Compound & Method & Remark & Conduction band offset ΔE$_{c}$ (positive if lower in ZnTe) [eV] \\
\hline
I-42d CuAlTe$_{2}$ (110) on a F-43m ZnTe (110) substrate & r²SCAN+rVV10 with dielectric-dependent hybrid r²SCAN band edges & this method missed its lab check & 0.25 \\